compound	space group	system	method	remark	enthalpy of formation [eV per atom]
Mn1 Ni14 Sn1	P4/mmm, no. 123	-	r2SCAN+rVV10	doubtful: it includes the strain energy of another functional's geometry	-0.05
Hf1 N2 Zr1	Pmmn, no. 59	-	MS2	doubtful: it includes the strain energy of another functional's geometry	-1.87
Cr4 Ta1 W4	I4/mmm, no. 139	-	SevenNet-0 (machine-learned potential)	-	-0.17
Ge1 Se3 Sn2 Te1	P1, no. 1	ordering with P1 symmetry, 42% of pairs unlike	HSE06	doubtful: it includes the strain energy of another functional's geometry	-0.22
ZrGaZn2	I4/mmm	-	r2SCAN	-	-0.24
CdSn4Se5	R-3m	-	PBEsol	-	-0.45
CuMoSe4	P-1	-	PBEsol	-	-0.21
Mg4 Mn1 Se4 Te1	I-4, no. 82	-	r2SCAN	-	-1.27